First-principles data

Mg5PdZn (space group P4/mmm) by HSE06 hybrid DFT -> E_form -0.26 eV atom⁻¹
TiRhCu (space group C2/c) by rMS-RPBEl -> E_form -0.50 eV atom⁻¹
SrTlO6I (space group P312) by DFT-LDA (remark: doubtful: it includes the strain energy of another functional's geometry) -> E_form -1.52 eV atom⁻¹
Mg3La3Cu2AuZn3 (space group Imm2) by DFT-LDA (remark: doubtful: it includes the strain energy of another functional's geometry) -> E_form -0.29 eV atom⁻¹
AgCuF6 (space group R-3) by rSCAN (remark: doubtful: it includes the strain energy of another functional's geometry) -> E_form -1.31 eV atom⁻¹
PbSiCSn (space group R3m) by r2SCAN meta-GGA -> E_form 0.64 eV atom⁻¹
Au2AgSn3In2 (space group P-4m2) by DFT (PBEsol) -> E_form -0.01 eV atom⁻¹
Al2In2PAs3 (space group C2/m) by HSE06 hybrid DFT -> E_form -0.15 eV atom⁻¹
Cs4IrO4 (space group C2/m) by MACE-MPA-0 (machine-learned potential) -> E_form -1.28 eV atom⁻¹
CuNb3O8 (space group C2/c) by r2SCAN+D3(BJ) -> E_form -2.57 eV atom⁻¹
Ba2InSi3 (space group Cm) by BEEF-vdW (remark: doubtful: it includes the strain energy of another functional's geometry) -> E_form -0.27 eV atom⁻¹
Ag2SnS2Te (space group Cmc21) by DFT (PBEsol) -> E_form -0.17 eV atom⁻¹
InAlSSe (space group Pm) by rVV10 -> E_form -0.69 eV atom⁻¹
TlPF6 (space group R-3) by DFT-LDA (remark: doubtful: it includes the strain energy of another functional's geometry) -> E_form -2.68 eV atom⁻¹
TaZrSi (space group Fmmm) by r2SCAN meta-GGA -> E_form -0.71 eV atom⁻¹
ZrNb2Al (space group P4/mmm) by MS0 -> E_form -0.10 eV atom⁻¹
Ag2Cu2Sn (space group I4mm) by HSE06 hybrid DFT -> E_form 0.09 eV atom⁻¹
Ti2Pt2GeSi (space group R3m) by rev-vdW-DF2 -> E_form -0.89 eV atom⁻¹
Hf4AgZnN2 (space group P-6m2) by DFT (PBEsol) -> E_form -0.98 eV atom⁻¹
ScZn2Sb (space group I4/mmm) by r2SCAN meta-GGA -> E_form -0.29 eV atom⁻¹
KAgC2 (space group P4/mmm) by DFT-LDA -> E_form 0.48 eV atom⁻¹
hexagonal ZrP by DFT (PBEsol) -> E_form -1.49 eV atom⁻¹
Na3BrF2 (space group P-3m1) by RPA@r2SCAN -> E_form -2.53 eV atom⁻¹
Ge7S2Se2Te3 (space group R-3m) by r2SCAN meta-GGA -> E_form -0.06 eV atom⁻¹